DFT results

* amorphous phase of InGaZnO4 (270 K/ps quench), O atom (bonded to 1 In, 1 Ga and 2 Zn; 2.99 Å from the defect) at an O vacancy (charge +2; the missing O was bonded to 2 In and 2 Zn; nearest metals Zn at 1.6 Å, Zn at 1.9 Å, In at 2.5 Å, In at 2.6 Å and Ga at 3.0 Å): r²SCAN (remark: not checked against measurements; a learned potential made the glass; includes a lasting rearrangement of the glass; without the cell's charged background, about 0.2 eV higher per unit of positive charge; with the core hole its sign may differ) initial-state O 1s binding-energy shift (relative to its element's mean in the defect-free film) 0.25 eV, initial-state O 1s binding-energy shift (relative to the same atom without the defect) 0.09 eV